Task: estimate the DFT-PBEsol result for MnCo3PbGa3 (R3) (+2% biaxial strain in the (0001) plane).
Answer: out-of-plane strain normal to (0001) -2.651 %

Task: estimate the DFT-PBE result for alpha-GaO$_4$P (P3$_1$21) (biaxial ε$_∥$ = -0.75%, (0001) plane).
Answer: out-of-plane strain normal to (0001) 0.379 %

Task: estimate the DFT-PBE result for KRbAl2Ge2O8 (P3) (+3% biaxial strain in the (0001) plane).
Answer: out-of-plane strain normal to (0001) -1.019 %

Task: estimate the PBE+D3(BJ) result for Janus SnSSe (P3m1) (-2.4% biaxial strain in the (0001) plane).
Answer: out-of-plane strain normal to (0001) 2.180 %